DFT results

Within PBEsol, Au1 Ti7 (P4/mmm) is found to have a wavenumber of the lowest-lying optical phonon at the Brillouin zone centre (negative if imaginary) of -65.58 cm⁻¹.